Simulation summary

ordered HfTiTe1.5Se1.5 [Pm], superlattice period 1 + 1 by SevenNet-l3i5 (machine-learned potential) → volume 24.4 Å³/atom